Compound	System	Theory	Remark	Energy relative to 0.75 perovskite BaTiO3 + 0.25 perovskite CaTiO3 [meV per formula unit]
Ca-substituted perovskite BaTiO$_3$ (2 Ca on Ba sites per 8 formula units)	single SQS, relaxed to zero stress	r2SCAN+rVV10	not checked against measurements; the perovskite cell's tilts and polarity may come from its cation order	107.6